| Compound | Symmetry | System | Method | ΔH_f [eV per atom] |
|---|---|---|---|---|
| ZrTaCoNi3 intermetallic | Cm | Cm order with 33% unlike pairs | SevenNet-0 (machine-learned potential) | -0.31 |
| ZrMnCoSn intermetallic | F-43m | - | BEEF-vdW | -0.20 |